Calculated properties

Within DFT (r2SCAN), CaPdZn2Ga (Imm2) is found to have a resistivity times mean free path along worst axis of 14.8 ×10⁻¹⁶ Ω m².